formula	space group	case	method	remark	result	experiment
Sc$_{5}$Si$_{4}$N$_{5}$	P4/mmm	-	r²SCAN	-	atomic volume 12.6 Å3/atom	-
PdAg3	Cmmm	-	r²SCAN	-	atomic volume 16.6 Å3/atom	-
GaAl5O9	P3c1	neutral Ga vacancy	r²SCAN	-	vacancy-induced change in total magnetic moment 3 μ_B	-
monoclinic Nd<sub>3</sub>CuO<sub>6</sub>	C2/m	-	r²SCAN	-	D$_{calc}$ 6.40 g/cc; energy relative to competing phases 83 meV per atom	-
Zr$_{5}$U$_{4}$C$_{9}$	P$\bar{3}$1m	(2$\bar{1}$$\bar{1}$3) slab	r²SCAN	-	surface formation energy 1.81 J/m2	-
BiRh$_{2}$Te	P$\bar{6}$m2	-	r²SCAN	-	atomic volume 20.5 Å3/atom	-
AlPt$_{4}$	P4/m	-	GGA-PBEsol	-	atomic volume 14.7 Å3/atom	-
Pd4Pb	R-3m	(20-25) surface	r²SCAN	-	surface formation energy 1.13 J/m2	-
Sc$_{4}$Ge$_{3}$Se	Cmcm	-	r²SCAN	-	average surface energy γ$_{avg}$ of the Wulff particle 0.65 J/m2; fraction of the Wulff shape covered by the predominant {hkl} family 51 %; particle flatness (Wulff model) 2.32; Wulff shape elongation 1.05; sphericity (Wulff construction) 0.77; formation energy E$_{f}$ of 5 nm NPs -1.016 eV atom⁻¹	-
Al$_{3}$AuRh	P3m1	-	r²SCAN	-	calculated band-gap energy 0.00 eV	-
Mg$_{2}$Lu$_{2}$Si$_{2}$Te	R$\bar{3}$m	-	r2SCAN+rVV10	-	atomic volume 23.6 Å3/atom	-
VTe$_{4}$	P4/mcc	-	r2SCAN+rVV10	-	magnetic moment 0.00 μ_B/atom	-
Al$_{3}$CuHfLu	R3m	-	r²SCAN	-	calculated band-gap energy 0.00 eV	-
NaF	P63/mmc	-	DD-r2SCANH	-	calculated band-gap energy 13.15 eV	NaF (Fm-3m): band gap = 11.5 eV (approximate value)
NbAl$_{35}$N$_{36}$	P3m1	-	r²SCAN	-	atomic volume 10.5 Å3/atom	-
SnSr$_{2}$	Fm$\bar{3}$m	-	r²SCAN	-	calculated band-gap energy 0.71 eV	-
Au$_{2}$MoNb$_{2}$	I4/mmm	-	optB86b-vdW	-	magnetic moment 0.00 μ_B/atom	-
Al$_{16}$Gd$_{12}$La$_{4}$O$_{47}$	Pm	-	HSE	-	calculated band-gap energy 2.93 eV	-
Sc$_{2}$PbO$_{4}$	Pnma	-	r²SCAN	-	r2SCAN electronic dielectric constant 5.62	-
NiCaNa$_{2}$	Cmcm	-	r²SCAN	-	calculated band-gap energy 0.00 eV	-
Sn$_{4}$Se$_{3}$S$_{5}$	R3m	element: S, temperature: 600, vacancies: 2	PET-MAD, by classical dynamics	an upper limit	log10 of the S tracer diffusion coefficient (or its upper bound) at 600 K with 2% S vacancies, from MD with a universal interatomic potential -8.33 cm²/s; base-10 logarithm of the sulfur ion conductivity (or its upper limit) at 600 K with 2% vacancies on the sulfur sublattice from molecular dynamics using a universal machine-learning potential -3.03 S/cm	-
anti-CdI2-type dititanium monoxide	P$\bar{3}$m1	-	r²SCAN	-	shear elastic modulus 121 GPa; elastic modulus 301 GPa	-
cubic pyrochlore calcium pyrotantalate	-	ion: H, by: interstitial, directions: 1	HSE06 (on a learned potential's structures, which DFT didn't relax again where its forces were small, with any size correction from that potential's own relaxations, and in HSE06's lattice)	-	HSE06-calculated migration energy E$_{m}$ of H_i along the easiest route 1.73 eV	-
LaTa3W2MoS12	P21/m	gap: HSE06, wavelength: 343, thickness: 500	r2SCAN with spin-orbit coupling, by independent particles and with the shift to HSE06's gap, at long wavelengths	-	static refractive index (independent-particle approximation with spin-orbit coupling) 3.16; long-wavelength birefringence in the independent-particle approximation with spin-orbit coupling 0.622	-
Sr3Sn2Se5	P-1	-	r2SCAN+rVV10	-	magnetic moment 0.00 μ_B/atom	-
PbBrF	P4/nmm	-	r2SCAN+rVV10	-	D$_{calc}$ 7.74 g/cc; energy relative to competing phases -44 meV per atom; cohesive energy E$_{c}$ 3.71 eV atom⁻¹	-
InSbS	P3m1	-	r2SCAN+rVV10	-	atomic volume 29.6 Å3/atom	-
rhombohedral LaScHf<sub>2</sub>N<sub>4</sub>	R-3m	(01-18) face	r²SCAN	-	surface formation energy 1.36 J/m2	-
Al$_{6}$Ga$_{11}$Cu$_{34}$	R3m	-	GGA-PBEsol	-	atomic volume 12.5 Å3/atom	-
ZnHg$_{15}$Ag$_{8}$GdB$_{7}$Se$_{32}$	P$\bar{4}$	-	r²SCAN	the magnetic order is undecided	magnetic moment 0.11 μ_B/atom	-
La$_{3}$Ba$_{5}$Sb$_{6}$	P2$_{1}$	-	r2SCAN+rVV10	-	magnetic moment 0.00 μ_B/atom	-
Ni$_{2}$Si$_{4}$O$_{11}$	P1	-	r2SCAN+U	-	bulk modulus 33 GPa	-